Simulation summary

| formula | symmetry | case | theory | formation energy [eV] |
|---|---|---|---|---|
| Be2PN3 | Cmc21 | neutral N vacancy, site 4a at 0 0.35 0.86, N-rich | DFT (r2SCAN) | 4.6 |